We ran r2SCAN on the Fe-Al-Cd compound Fe6AlCd [Pm-3, cubic] (superlattice with 1/1 periodicity) and found that its total magnetic moment per atom is 1.95 μB per atom. We ran r2SCAN on MnFeNi4Si2 [P4/mmm] and found that its total magnetic moment per atom is 1.04 μB per atom. When MnCo3Ga4 [P4/mmm] is calculated with LDA, the total magnetic moment per atom is 0.24 μB per atom. We ran v2-sregTM on the Fe-Ru-Rh-Pt compound Fe2RuRhPt2 [P4mm, tetragonal] (superlattice with 1/1 periodicity) (remark: not the ground state) and found that its total magnetic moment per atom is 0.88 μB per atom. We ran SCAN+rVV10 on the gadolinium nickel germanide GdNiGe [P63/mmc, hexagonal] and found that its total magnetic moment per atom is 2.43 μB per atom. We ran OFR2 on the Ba-Co-Pb compound BaCo3Pb2 [P6/mmm, hexagonal] (remark: doubtful) and found that its total magnetic moment per atom is 0.13 μB per atom. We ran optB88-vdW on the Ti-Cr compound Ti5Cr [P-62m, hexagonal] and found that its total magnetic moment per atom is 0.36 μB per atom. When CaCoAuGe2 [I-4m2] is calculated with HSE06, the total magnetic moment per atom is 0.40 μB per atom.